Task: estimate the dielectric-dependent r2SCAN hybrid on r2SCAN geometries result for Hf on Si's site at the Frank partial of interstitial type in Si (space group Fd-3m) (Burgers vector 1/3⟨111⟩, line along ⟨110⟩, fault plane (111), core structure: 5/7 ring, with every atom fourfold, one defect per 15.4 Å of line) (remark: the same calculation in r2SCAN missed its lab check).
Answer: binding energy to the dislocation (positive if they attract, charge 0) 2.15 eV

Task: estimate the r2SCAN-D4//ωB97X-D3(BJ) result for the association complex formed by TaH$_{2}$I$_{3}$ and BH$_{3}$ in the gas phase before they exchange ligands to yield TaH$_{3}$I$_{2}$ and BH$_{2}$I (spin multiplicity 1) (remark: not checked against measurements).
Answer: enthalpy at 298 K relative to the separated reactants -182.6 kJ/mol

Task: estimate the r2SCAN with HSE06 band edges result for an Ir-on-Cu substitution in cuprite Cu$_{2}$O.
Answer: zero phonon line (electron capture at charge +1) 1.14 eV, relaxation energy (electron capture at charge +1) 0.06 eV and emission width at 300 K (electron capture at charge +1) 0.13 eV

Q: What does RPBE//rev-vdW-DF2 give for the reaction AlH(N(CH3)3)* → Al(N(CH3)3)* + H* on Al/Cu-terminated θ-CuAl2(101) (remark: this method puts whole depositions too far uphill)?
A: The reaction energy (each species adsorbed separately) is -0.25 eV.

Task: estimate the ωB97M-V//ωB97X-D3(BJ) result for the gas-phase ligand-exchange reaction Pt(CH$_{3}$)$_{2}$F$_{4}$ + Al(CH$_{3}$)$_{3}$ → Pt(CH$_{3}$)$_{3}$F$_{3}$ + Al(CH$_{3}$)$_{2}$F (remark: not checked against measurements; a species has a lower, rearranged form).
Answer: reaction enthalpy at 298 K -228.4 kJ/mol, Gibbs energy of reaction at 100 °C and 1 bar -229.5 kJ/mol, Gibbs energy of reaction at 200 °C and 1 bar -230.4 kJ/mol, Gibbs energy of reaction at 300 °C and 1 bar -231.3 kJ/mol and Gibbs energy of reaction at 400 °C and 1 bar -232.3 kJ/mol

Q: What does r2SCAN+rVV10 give for the etch step (*N)2(*NH)Si(OH) + H2O(g) + H2O(g) → (*N)(*NH)Si(OH)2 + *NH + H2O(g) (H2O breaking the Si-N back bond (to *N), with a second H2O as the proton's relay) on NH$_{2}$/NH-terminated β-Si$_{3}$N$_{4}$(0001) (6.0 NH$_{2}$/nm², 6.0 NH/nm²) (computational cell spanning 1.50 nm² in the surface plane) (remark: this method missed its lab check on barriers; a lower path may exist)?
A: The activation barrier (from the adsorbed state) is 2.06 eV, the transition-state energy (relative to the separated reactants) is 0.95 eV, the reverse barrier (from the adsorbed products) is 0.43 eV and the overall barrier (largest rise from any state to a later one, desorption included) is 2.06 eV.

Task: estimate the TASK result for oxygen vacancy with 2 incorporated chlorine atoms near the interface of amorphous SiO$_{2}$ on amorphous InGaZnO$_{4}$ (a-InGaZnO$_{4}$ side of interface 1, d = 1.3 Å) (remark: one site in one model; shallow levels aren't counted; includes a wider rearrangement of the stack; its depth differs with its charge).
Answer: stable charge with the Fermi level at the VBM of amorphous InGaZnO4 2 e and stable charge with the Fermi level at the CBM of amorphous InGaZnO4 0.00 e

Q: What does HSE give for a pair made of a Hf-on-Al substitution and a missing O atom in corundum (Al$_{2}$O$_{3}$) (charge -1, spin 1, about C1 symmetry, nucleus: O with 4 Al at 1.82 to 2.07 Å, 3.05 Å from the atom with the most spin) (remark: the ground state is unsure)?
A: The net p spin on the atom (in its PAW sphere) is 0.033 electrons.

Task: estimate the binary-encounter-Bethe (BEB) theory on G0W0 levels//ωB97X-D3(BJ) result for gaseous WCl5(OSiMe3) (name: pentachloro(trimethylsiloxo)tungsten) (remark: not checked against measurements).
Answer: peak total electron-impact ionization cross section 36.5 Å² and electron energy at the peak of the ionization cross section 70 eV

Task: estimate the HSE result for a pair made of a Sr-on-La substitution and a missing O atom in hexagonal La$_{2}$O$_{3}$ (space group P-3m1) (most stable geometry for each charge state) (remark: not checked against measurements).
Answer: transition level above valence band (0/-1) 4.35 eV, pressure coefficient of the transition level's height above the valence band (0/-1) 26 meV/GPa and pressure coefficient of the transition level's depth below the conduction band (0/-1) -20 meV/GPa

Q: What does B3LYP-D4/C-PCM give for the aqueous oxidation of the Si-As bond of SiH2(OH)-AsH2 (a cluster model of arsenic-doped silicon) by H2O2 with NH3 (+3 explicit H2O, [preassociated etchant] = 1 M, stepwise oxidation) (remark: this method missed its lab check)?
A: The Gibbs energy rise at 25 °C (between the two points that set ωB97M-V's barrier) is 48.0 kJ/mol.

Q: What does PBEsol on r2SCAN geometries give for an extra Na atom in amorphous Ru50Zr50 (relaxed from the largest voids, mean over sites) (remark: not checked against measurements; a learned potential made the glass)?
A: The solution energy (against bulk Na) is 1.97 eV and the solution energy at the easiest hop's saddle (against bulk Na) is 3.43 eV.

Task: estimate the GGA-PBEsol result for a 2-atom Zn cluster on bare GaN(10-10) (unreacted with the surface) (remark: the same calculation in r2SCAN+rVV10 missed its lab check).
Answer: energy of the heaped or upright form less the flat-lying form 0.54 eV

Task: estimate the LAK on r2SCAN geometries result for an O atom (bonded to 3 Ga; to 2 Ga and 1 Zn without the defect; 2.47 Å from the defect) at interstitial H (charge -1; as a hydroxyl; nearest metals Ga at 2.4 Å, Ga at 2.5 Å, Ga at 2.9 Å, Ga at 3.0 Å and Ga at 3.2 Å) in amorphous gallium-zinc oxide (5:1 Ga:Zn) (remark: such values missed their lab check; a learned potential made the glass; metals trap two of the electrons; includes a lasting rearrangement of the glass).
Answer: quadrupole coupling C_Q of ¹⁷O 5.43 MHz

Task: estimate the r2SCAN+rVV10 result for an SnS-type monolayer of Si2SSe (Si and S above, Si and Se below) (lowest form kept from a search in a 2×2 cell, on the polar form's lattice, space group P1) (remark: not checked against measurements; the gap closes away from the polar form, so it's sensitive to the k-mesh; the gap closes, so it's sensitive to the k-mesh; only roughly relaxed, and may have returned to the polar or another known form).
Answer: energy relative to the polar form -359.00 meV per 4-atom cell

Q: What does HSE06 on r2SCAN geometries give for As on Ga's site at the P core of the 90° Shockley partial in GaP (space group F-43m) (Burgers vector 1/6⟨112⟩, line along ⟨110⟩, glide plane (111), core structure: glide set, with the double-period reconstruction, one defect per 15.4 Å of line) (remark: not checked against measurements)?
A: The most stable charge state (at the core, Fermi level at mid-gap) is -2 e, the most stable charge state (in the bulk, Fermi level at mid-gap) is 1 e, the transition level above the bulk valence band (+2/+1, in the bulk) is 0.80 eV, the transition level above the bulk valence band (+1/0, in the bulk) is 1.19 eV and the transition level above the bulk valence band (0/-1, in the bulk) is 2.19 eV.

Task: estimate the HSE06 on r2SCAN geometries result for S on Sb's site at the Ga core of the 30° Shockley partial in GaSb (space group F-43m) (Burgers vector 1/6⟨112⟩, line along ⟨110⟩, glide plane (111), core structure: glide set, with its core atoms paired along the line, one defect per 17.3 Å of line) (remark: the same calculation in r2SCAN missed its lab check in Si; includes the potential of a charged line, which depends on the cell; an electronic state is unsure).
Answer: binding energy to the dislocation (positive if they attract, charge +1) 0.50 eV

Task: estimate the r²SCAN result for Cd-doped Ge (Fd-3m, 6.8×10²⁰ cm⁻³, 1.56 at.% substitutional Cd) (periodic dopant array, charge state q = 0, cell fixed to the undoped r2SCAN lattice, local symmetry -43m) (remark: not checked against measurements).
Answer: mean nearest-neighbor distance of Cd 2.541 Å, displacement of Cd from the lattice site 0.00 Å and mean nearest-neighbor distance of the replaced atom in the undoped host 2.458 Å

Q: What does r²SCAN give for an Ag substitutional in cubic C (space group Fd-3m) (net magnetization 2 μB (q = +1), 3 μB (q = 0)) (remark: the spin is unsure; such values missed their lab check)?
A: The relaxation energy (charge +1, from the geometry of charge 0) is 0.15 eV, the Huang Rhys factor (charge +1, from the geometry of charge 0) is 4.0, the effective phonon energy (charge +1, along the +1/0 configuration coordinate) is 37 meV, the relaxation energy (charge 0, from the geometry of charge +1) is 0.14 eV, the Huang Rhys factor (charge 0, from the geometry of charge +1) is 3.9 and the effective phonon energy (charge 0, along the +1/0 configuration coordinate) is 35 meV.

Q: What does PBEsol on HSE06 geometries give for a pair made of a Ge-on-Al substitution and a Zn-on-Al substitution in wurtzite AlN (space group P6$_{3}$mc) (charge -1, spin 1/2, about C1 symmetry, nucleus: N with 3 Al at 1.86 to 1.88 Å and 1 Ge at 1.99 Å, 1.99 Å from the atom with the most spin) (remark: this charge is never the stable one)?
A: The isotropic ¹⁴N hyperfine coupling a is 68.5 MHz, the axial ¹⁴N hyperfine coupling b (A∥ = a + 2b) is 5.30 MHz, the quadrupole coupling eQVzz/h of ¹⁴N is 1.41 MHz and the net spin on the atom (in its Voronoi cell) is 0.127 electrons.

Task: estimate the optB88-vdW//rev-vdW-DF2 result for SiHI$_{2}$* on acac-precovered NiSi(111) (mixed Ni–Si termination, 1.9 acac ligands/nm²) (1.54 nm² cell, acac: acetylacetonate) (remark: the same calculation in rev-vdW-DF2 missed its lab check on clean surfaces; an adsorbed state may be short-lived; the clean surface's cell may differ in width).
Answer: change in adsorption energy from the clean surface (positive if weaker) 0.17 eV

Q: What does a collision-limit estimate on r2SCAN-D4//PBE0-D3(BJ) give for the gas-phase reaction Hf(OMe)3(OtBu) → Hf(OMe)3 + OtBu (remark: not checked against measurements)?
A: The log10 of an upper bound on the high-pressure rate constant in s⁻¹ (200 °C) is -31.8, the log10 of an upper bound on the high-pressure rate constant in s⁻¹ (300 °C) is -22.7 and the log10 of an upper bound on the high-pressure rate constant in s⁻¹ (400 °C) is -16.2.

Q: What does HSE06 (partly with r2SCAN force constants) + T-matrix and Boltzmann transport give for Sb on Zn's site in ZnInGaO4 (space group R3m) (ordered model, charge +2, 1 unpaired electron, no free-carrier scattering, 1e20 defects/cm³, averaged over directions) (remark: the same calculation in r2SCAN missed its lab check on dopants that give free carriers; leaves out scattering by the defect's spin or reorientation; the real, disordered material conducts heat much less well)?
A: The lattice thermal conductivity at 300 K (with only the defect's mass change) is 21.9 W/(m K).

Task: estimate the PBEsol on HSE06 geometries result for a pair made of a C-on-O substitution and a Nb-on-Zr substitution in monoclinic O$_{2}$Zr (space group P2$_{1}$/c) (charge 0, spin 1/2, on the O site with 4 Zr at a mean 2.21 Å, about C1 symmetry, nucleus: Nb with 6 O at 1.94 to 2.33 Å and 1 C at 2.01 Å, part of the defect, 2.01 Å from the atom with the most spin) (remark: not checked against measurements; this charge is never the stable one).
Answer: quadrupole coupling eQVzz/h of ⁹³Nb 96.6 MHz